First-principles data

Formula; Symmetry; System; Method; Remark; Result
HfSiO4; I41/amd; Fe on Hf's site, net spin 6 μB at charge 0 and 5 μB at charge -1; HSE; "the spin is unsure; such values missed their lab check"; "effective phonon energy at charge 0, 0/-1 configuration coordinate 29 meV; Franck–Condon shift dFC in charge state -1, from the geometry of charge state 0 1.37 eV; Huang–Rhys factor in charge state -1, starting from the geometry of charge state 0 37; effective phonon energy at charge -1, 0/-1 configuration coordinate 31 meV; luminescence band width at 0 K for capture of an electron by the defect with charge 0 0.59 eV"
bare (010) facet of the β polymorph of Ga2O3; -; ordered monolayer of the amine C18H39N (R-NH2 → RNH2*, R = octadecyl), 2.91 molecules/nm², 2 per cell; rev-vdW-DF2; "not checked against measurements; the uncoated surface has a lower, rebuilt form; includes a rearrangement of the surface"; "average reaction energy per adsorbate (uncoated surface and gas as reference, negative = favourable) -3.07 eV; SAM formation energy per area vs the unfunctionalized surface and gas-phase precursor (favorable when negative) -8.9 eV/nm²"